First-principles data

| Crystal | Space group | System | Functional | Remark | Result |
|---|---|---|---|---|---|
| CH4* dissociation to CH3* + H* over Si-precovered, Si-terminated NbSi2(10-12) (15.6 adatoms/nm²) | - | slab area 1.53 × 10⁻¹⁴ cm² per cell | harmonic transition-state theory on r2SCAN+rVV10//rev-vdW-DF2 | the same calculation in rev-vdW-DF2 missed its lab check on clean surfaces' barriers; the layer has a lower arrangement that the search missed; the layer is metastable; may be too fast, as any rise to the separated fragments isn't counted | log10 of the reaction probability per collision from the gas (300 °C) -16.3 |
| AlI adsorbed on (110)-oriented, Al/Rh-terminated RhAl after prior adsorption of 13.8 F atoms per nm² | - | slab area 1.01 × 10⁻¹⁴ cm² per cell | rev-vdW-DF2 | the surface itself rearranges; the layer rearranges into a lower form than its reference; an adsorbed state may be short-lived; may include a further rebuilding of the surface; the layer is metastable | net Bader charge on the adsorbate 1.94 e; work function change on adsorption -1.02 eV; highest harmonic wavenumber of the adsorbate 414 cm-1 |
| intermediate of the gas-phase protolysis Ru(Me-amd)2(CO)2 + HCl → Ru(Me-amd)Cl(CO)2 + HMe-amd | - | singlet, whose only reacting bonds are the old Ru-N and the new H-N; HMe-amd: N,N'-dimethylacetamidine, Me-amd: N,N'-dimethylacetamidinate | ωB97X-D3(BJ) | - | H-N distance (bond that the reaction forms) 1.09 Å; H-N Mayer bond order (bond that the reaction forms) 0.71 |
| gas-phase dissociative electron attachment e⁻ + Ru(vtms)(CO)4 → Ru(CO)4⁻ + SiMe3(vinyl) | - | vtms: vinyltrimethylsilane | ωB97M-V//ωB97X-D3(BJ) | not checked against measurements | thermochemical threshold energy at 0 K -0.39 eV |
| amorphous InGaZnO_x (In/Ga/Zn molar ratio 1/1/2) | - | O atom (neighbours Zn at 1.96 Å (which has 3 O), Ga at 2.03 Å (3 O), In at 2.13 Å (5 O), Zn at 2.19 Å (4 O); 2.96 Å from the defect) at an O vacancy (charge 0; the missing O was bonded to 2 In, 1 Ga and 1 Zn; nearest metals Ga at 1.6 Å, In at 1.9 Å, Zn at 2.3 Å, In at 2.7 Å and Ga at 3.0 Å) | LAK ΔSCF on r2SCAN geometries | not checked against measurements; a learned potential made the glass; includes a lasting rearrangement of the glass | core-level O 1s binding-energy shift (relative to its element's mean in the defect-free film) 0.08 eV |
| diamond-cubic germanium | Fd-3m | Hg_Ge defect, charge state 0, total spin S = 1, near-C₃ᵥ symmetry, experimental lattice constants | HSE06 | the ground state is unsure; probably depends on the cell's size; sensitive to the k-mesh | net spin on all the Ge atoms 1.80 electrons; net spin on all the Hg atoms 0.20 electrons |
| monoclinic HfO2 | P21/c | Mg on Hf's site next to Nb on Hf's site, charge -1, atom: Mg with 7 O at 2.05 to 2.44 Å, part of the defect | HSE06 ΔSCF on r2SCAN geometries | such values missed their lab check, which had only other elements; the frozen core may make Mg's shifts 10 to 20% too large | core-level Mg 2p binding-energy shift (relative to Mg on Hf's site at charge -2) 0.39 eV |
| surface site with coordination number 5 on α-AlF3(01-12) | - | ligand transfer F* + In(CH3)3 → CH3* + InF(CH3)2, which hands CH3 to a top Al atom (originally bonded to 5 F), periodic surface cell, 1.92 nm² in area | ωB97M-V//r2SCAN+rVV10 | not checked against measurements | adsorption energy before reaction (negative if bound) -1.77 eV; reaction energy (from the separated reactants to the separated products) 1.53 eV; reaction energy (from the separated reactants to the adsorbed products, before desorption) -1.32 eV; desorption energy of the gaseous product 2.84 eV |
| surface step Rh(acac)3* → Rh(CH3C(O)CHC(CH2)O)(acac)2* + H* on a slab of Rh(211) carrying 0.6 preadsorbed CH3 per nm² | - | 1.78 nm² cell, acac: acetylacetonate | rev-vdW-DF2 | this method missed its lab check on clean surfaces' barriers; any barrier to entering the layer is left out | energy of the transition state relative to the gas-phase reactant -2.38 eV |
| gas-phase abstraction by OH from Cu(dmap)2, giving Cu(CH3N(CH3)CHCH(CH3)O)(dmap) and H2O | - | dmap: 1-dimethylamino-2-propoxide | ωB97X-D3(BJ) | - | C-H distance (reacting bond in the first reactant) 1.10 Å; C-H Mayer bond order (reacting bond in the first reactant) 0.90; Hirshfeld charge on the Cu in the first reactant 0.57 e; Hirshfeld charge on the C at the reaction site in the first reactant -0.04 e |
| aqueous MoO2(OH)-OMoO2OH + HF2⁻ reaction (Mo–O cleavage, MoO3 cluster model) | - | 3 additional explicit water molecules, 1 M etchant, pathway in which the metal first binds the incoming group | r2SCAN-D4/SMD//B3LYP-D4 | this method missed its lab check; a lower path may exist; the metal has fewer neighbors than in many solids, so may react far more easily than its film; the metal may hold too few waters; ωB97M-V's barriers on metals are below measured ones; forms with a further bridge, which can be much lower, were left out | log10 of the Eyring rate per bond in s⁻¹ (25 °C, 1 mol/L of etchant) 7.7 |
| clean Mo(110) | - | C atom (in C2H6FSi; bonded to 3 H and Si, and to Mo of the surface) of reacted SiMe3F (split into C2H6FSi (on Mo) and CH3 (on Mo)), at a coverage of 0.89/nm² | RPBE ΔSCF on r2SCAN+rVV10 geometries | not checked against measurements; other products may be lower | core-level C 1s binding-energy shift (relative to C bonded to 3 H and Si in gaseous SiMe3F, after adding the adsorbate-free surface's work function) -1.64 eV |